crystal, symmetry, case, lab value, method, result
trigonal Zr3Hf2NbN6, "P3m1, trigonal", on the lattice of Zr3Ti2NbN6, -, HSEsol, electronic density of states near the Fermi level (within about 0.4 eV) 0.269 states/eV per atom
CoO, Cmc21, -, "CoO (rock salt, Fm-3m): ordered moment = 3.8 μB (for Co)", DFT (LDA), electronic density of states near the Fermi level (within about 0.4 eV) 1.063 states/eV per atom; maximum atom-resolved spin moment 1.709 μB
orthorhombic Mg3Y6Cu2Ni, "Cmmm, orthorhombic", -0.5% biaxial strain in the (010) plane, -, optB88-vdW, electronic density of states near the Fermi level (within about 0.4 eV) 0.859 states/eV per atom
rhombohedral GaAl6N3As4, "R3m, rhombohedral", -, -, r2SCAN+rVV10, electronic density of states near the Fermi level (within about 0.4 eV) 0.067 states/eV per atom